We ran PBEsol on Cd2MgS2Te (space group P3m1) and found that its wavenumber of the lowest-lying optical phonon at the Brillouin zone centre (negative if imaginary) is 31.01 cm⁻¹.
When Ca2AgCd (space group Fm-3m) is calculated with r²SCAN, the V/N is 26.4 A^3/atom.
We ran GW (G0W0 from PBE) on LiSrSb (space group P-6m2) and found that its calculated energy gap is 0.79 eV.
When InGaAl2SbAs3 (space group Cm) is calculated with optB88-vdW, the DOS within ~0.4 eV of EF is 0.430 states/eV per atom.